formula & system & method & remark & result \\
\hline
Mo(NH3)P(PF3) on Mo/N-terminated β-Mo2N(001) & - & rev-vdW-DF2 & some starts fell apart, so it may be short-lived & Bader charge on the adsorbate (net) -0.78 e; work function shift on adsorption at 1 adsorbate per 1.08 nm² -0.54 eV; maximum harmonic vibrational wavenumber of the adsorbate 3455 cm-1 \\
CO2 on Ru/Si-terminated RuSi(110) (CsCl type) with 12.3 O/nm² precoverage & 0.97 nm² of surface per periodic cell & rev-vdW-DF2 & the surface itself rearranges; the layer has a lower arrangement that the search missed; the search may have missed a lower arrangement of the layer; may include a further rebuilding of the surface & Bader charge on the adsorbate (net) -0.01 e; ΔWF on adsorption -0.02 eV; maximum harmonic vibrational wavenumber of the adsorbate 2338 cm-1 \\